First-principles data

[DFT-PBEsol] Ba₄Se₃O in Pm-3m (remark: doubtful: the cell and its end members may not have kept one structure): ΔH_mix relative to BaO (Fm-3m) and BaSe (Fm-3m) = 197.2 meV atom⁻¹